{"compound": "Sr2Lu2AgAuS6", "space_group": "No. 38", "method": "r²SCAN+D4", "one-third of the trace of the high-frequency dielectric tensor": 6.138, "mean long-wavelength refractive index": 2.477}
{"compound": "CrB-type YGe", "system": "-0.8% biaxial strain parallel to (001)", "method": "HSE06", "density of states within about 0.2 eV of the Fermi energy [states/eV per atom]": 0.400, "mean magnitude of the group velocity on the Fermi surface [10⁵ m/s]": 5.674, "strain energy [meV/atom]": 1.744, "average of the two in-plane principal stresses (tension taken as positive) [GPa]": -1.608}
{"compound": "Ta2Pd", "space_group": "P4/nmm", "method": "PBEsol+DMFT", "largest persistent d-electron local moment in the paramagnet [μ_B]": 0.009, "highest instantaneous on-site magnetic moment of the d electrons [μ_B]": 0.806, "quasiparticle mass renormalization": 1.005}
{"compound": "Sn6SSe4Te", "space_group": "No. 156", "method": "PBEsol", "formation energy per atom [eV atom⁻¹]": -0.42}
{"compound": "BeZn3S2Se2", "space_group": "No. 35", "system": "+1% biaxial strain parallel to (001)", "method": "r²SCAN", "lowest optical phonon frequency at Γ (imaginary shown as negative) [1/cm]": 83.74, "one-third of the trace of the high-frequency dielectric tensor": 5.744, "mean long-wavelength refractive index": 2.397}
{"compound": "NaLuPo2", "space_group": "No. 166", "system": "+0.8% axial strain in the [11-20] direction", "method": "TASK", "calculated Eg (direct) [eV]": 3.259}
{"compound": "NiAl2", "space_group": "No. 189", "system": "at the lattice parameters of IrAl2", "method": "r²SCAN", "density of states within about 0.2 eV of the Fermi energy [states/eV per atom]": 0.376}
{"compound": "ScInN2", "space_group": "No. 38", "method": "HSE06", "formation energy per atom [eV atom⁻¹]": -0.87}
{"compound": "VTi3C2Si2", "space_group": "No. 25", "method": "PBEsol", "formation energy per atom [eV atom⁻¹]": -0.34}
{"compound": "Na2AgAsS4", "space_group": "No. 82", "method": "BEEF-vdW", "remark": "without LO-TO splitting", "maximum zone-center phonon frequency (no LO-TO splitting) [1/cm]": 378}
{"compound": "CuAg", "space_group": "No. 59", "method": "AM05", "density of states within about 0.2 eV of the Fermi energy [states/eV per atom]": 0.295, "mean magnitude of the group velocity on the Fermi surface [10⁵ m/s]": 9.763}
{"compound": "SbGaO3", "space_group": "No. 54", "method": "PBEsol", "calculated band gap Eg [eV]": 1.43}